Simulation summary

Task: estimate the ωB97M-V//ωB97X-D3(BJ) result for the gas-phase dissociation MnCp(C2H4)(CO)2⁺ → MnCp(C2H4)(CO) + CO⁺ (remark: not checked against measurements; the double hybrid and the other functionals disagree; a ground state's spin is unsure).
Answer: fragmentation energy at 0 K 8.81 eV

Task: estimate the ωB97M-V//ωB97X-D3(BJ) result for the gas-phase dissociation SiMe3(hfac)⁻ → SiMe2(hfac)⁻ + CH3 (hfac: hexafluoroacetylacetonato) (remark: not checked against measurements).
Answer: fragmentation energy at 0 K 1.43 eV

Task: estimate the ωB97M-V//ωB97X-D3(BJ) result for the gas-phase dissociation Se(NHMe)(NEtMe)⁺ → Se(NEtMe) + NHMe⁺ (rearranged) (remark: not checked against measurements; the ion is at best metastable).
Answer: fragmentation energy at 0 K 0.71 eV

Task: estimate the ωB97M-V//ωB97X-D3(BJ) result for the gas-phase dissociation Ti(CH2tBu)Cl3⁺ → Ti(CH2tBu)Cl2 + Cl⁺ (remark: not checked against measurements; the ion is at best metastable).
Answer: fragmentation energy at 0 K 7.94 eV

Task: estimate the ωB97M-V//ωB97X-D3(BJ) result for the gas-phase dissociation InMe(NiPr2)⁺ → InMe + NiPr2⁺ (rearranged) (remark: not checked against measurements).
Answer: fragmentation energy at 0 K 0.11 eV

Q: What does ωB97M-V//ωB97X-D3(BJ) give for the gas-phase dissociation NbF5(py)⁻ → NbF5⁻ + pyridine (py: pyridine) (remark: not checked against measurements)?
A: The fragmentation energy at 0 K is 0.73 eV.

Q: What does ωB97M-V//ωB97X-D3(BJ) give for the gas-phase dissociation LaCl3(PMe3)⁻ → LaCl2(PMe3)⁻ + Cl (remark: not checked against measurements; a ground state's spin is unsure)?
A: The fragmentation energy at 0 K is 5.75 eV.

Task: estimate the ωB97M-V//ωB97X-D3(BJ) result for the gas-phase dissociation P(NH2)(NHtBu)2⁺ → P(NHtBu)2 + NH2⁺ (remark: not checked against measurements).
Answer: fragmentation energy at 0 K 7.73 eV

Task: estimate the ωB97M-V//ωB97X-D3(BJ) result for the gas-phase dissociation LaCp2H⁻ → LaCp2 + H⁻ (remark: not checked against measurements).
Answer: fragmentation energy at 0 K 2.64 eV

Q: What does ωB97M-V//ωB97X-D3(BJ) give for the gas-phase dissociation Se(NH2)(OtBu)⁻ → Se(NH2)⁻ + OtBu (remark: not checked against measurements)?
A: The fragmentation energy at 0 K is 1.17 eV.

Task: estimate the ωB97M-V//ωB97X-D3(BJ) result for the gas-phase dissociation TiCl4(py)⁺ → TiCl4 + pyridine⁺ (py: pyridine) (remark: not checked against measurements).
Answer: fragmentation energy at 0 K 0.39 eV

Task: estimate the ωB97M-V//ωB97X-D3(BJ) result for the gas-phase dissociation LaH(OEt)2⁺ (rearranged) → LaH(OEt) + OEt⁺ (rearranged) (remark: not checked against measurements).
Answer: fragmentation energy at 0 K 4.24 eV

Q: What does ωB97M-V//ωB97X-D3(BJ) give for the gas-phase dissociation As(NH2)(OtBu)2⁺ → As(NH2)(OtBu) + OtBu⁺ (rearranged) (remark: not checked against measurements)?
A: The fragmentation energy at 0 K is 0.95 eV.

Task: estimate the ωB97M-V//ωB97X-D3(BJ) result for the gas-phase dissociation Hf(vinyl)(NMe2)3⁻ → Hf(NMe2)3⁻ + C2H3 (remark: not checked against measurements; the ion is at best metastable).
Answer: fragmentation energy at 0 K 3.46 eV

Q: What does ωB97M-V//ωB97X-D3(BJ) give for the gas-phase dissociation NiMe2(tmeda)⁺ → NiMe(tmeda) + CH3⁺ (tmeda: tetramethylethylenediamine) (remark: not checked against measurements)?
A: The fragmentation energy at 0 K is 5.91 eV.

Task: estimate the ωB97M-V//ωB97X-D3(BJ) result for the Mn(SiH3)(CO)4⁺ cation after rearrangement, breaking apart in the gas phase to Mn(CO)4 + SiH3⁺ (remark: not checked against measurements; a ground state's spin is unsure).
Answer: fragmentation energy at 0 K 3.15 eV